Computed values

short-circuited NiSi2(110)/HfO2(001)/NiSi2(110) capacitor with a ferroelectric Pca2_1 film, 8 cation planes thick, fluorite-type NiSi2 strained to fit the film, abrupt single-domain model, polarization counted from cubic fluorite, polarized from bottom to top, with one O moved from the film's outermost layer into the electrode at the bottom interface, one per 79 Å², neutral cell, planes counted from the interface that the polarization points away from by r²SCAN+rVV10 (remark: not checked against measurements) => defect-induced band shift in cation layer 1 with respect to the Fermi level 0.12 eV, defect-induced band shift in cation layer 2 with respect to the Fermi level 0.05 eV, defect-induced band shift in cation layer 3 with respect to the Fermi level 0.05 eV, defect-induced band shift in cation layer 4 with respect to the Fermi level 0.03 eV, defect-induced band shift in cation layer 5 with respect to the Fermi level 0.03 eV, defect-induced band shift in cation layer 6 with respect to the Fermi level 0.02 eV
short-circuited Ru(0001)/Hf0.5Zr0.5O2(001)/Ru(0001) capacitor with a polar Pca2_1 film, 8 cation planes thick, ordered alloy, hcp Ru strained to fit the film, abrupt single-domain model, polarization counted from cubic fluorite, polarized from bottom to top, with one O moved from the film's outermost layer into the electrode at the top interface, one per 79 Å², neutral cell, planes counted from the interface that the polarization points away from by r²SCAN+rVV10 (remark: not checked against measurements; the electrode is strained by up to 5.9%) => defect-induced band shift in cation layer 1 with respect to the Fermi level -0.03 eV, defect-induced band shift in cation layer 2 with respect to the Fermi level -0.03 eV, defect-induced band shift in cation layer 3 with respect to the Fermi level -0.04 eV, defect-induced band shift in cation layer 4 with respect to the Fermi level -0.06 eV, defect-induced band shift in cation layer 5 with respect to the Fermi level -0.08 eV, defect-induced band shift in cation layer 6 with respect to the Fermi level -0.10 eV
a shorted capacitor of polar (Pca21) HfO2 (111) between Ru(0001) electrodes, 6 cation planes thick, hcp Ru strained to fit the film, abrupt single-domain model, polarization counted from cubic fluorite, polarized from bottom to top, with one O vacancy just above cation plane 1 from the bottom (by its place in the cubic fluorite), on a site that is threefold in the bulk, one per 45 Å², neutral cell, planes counted from the interface that the polarization points away from by r²SCAN+rVV10 (remark: not checked against measurements; the vacancy moved to another sort of site, and these values are for that one) => defect-induced band shift in cation layer 1 with respect to the Fermi level -0.04 eV, defect-induced band shift in cation layer 2 with respect to the Fermi level -0.13 eV, defect-induced band shift in cation layer 3 with respect to the Fermi level -0.09 eV, defect-induced band shift in cation layer 4 with respect to the Fermi level -0.06 eV, defect-induced band shift in cation layer 5 with respect to the Fermi level -0.03 eV, defect-induced band shift in cation layer 6 with respect to the Fermi level -0.01 eV
short-circuited Mo(110)/Hf0.5Zr0.5O2(001)/Mo(110) capacitor with a polar Pca2_1 film, 8 cation planes, ordered alloy film, bcc Mo strained in-plane to the film, monodomain with abrupt interfaces, P from cubic fluorite, up-polarized (bottom to top), one interstitial O between planes 7 and 8 of cations from the bottom, density one per 79 Å², neutral cell, planes numbered from the interface P points away from by r²SCAN+rVV10 (remark: not checked against measurements; the defect may be spread over several sites) => defect-induced band shift in cation layer 1 with respect to the Fermi level 0.05 eV, defect-induced band shift in cation layer 2 with respect to the Fermi level 0.12 eV, defect-induced band shift in cation layer 3 with respect to the Fermi level 0.18 eV, defect-induced band shift in cation layer 4 with respect to the Fermi level 0.24 eV, defect-induced band shift in cation layer 5 with respect to the Fermi level 0.29 eV, defect-induced band shift in cation layer 6 with respect to the Fermi level 0.30 eV